DFT results

Ti2CdGeO6 [R3] was studied in PBE, where its E_form equals -2.24 eV atom⁻¹.

BaRuBi2 [I4/mmm] was studied in SevenNet-l3i5 (machine-learned potential), where its second-order elastic constant C44 equals 12.44 GPa, its isotropic Poisson ratio (VRH) equals 0.346, its polycrystalline P-wave velocity equals 2.786 km/s, its transverse wave speed cT in a polycrystalline solid equals 1.351 km/s and its Debye temperature derived from elastic moduli equals 141.7 K.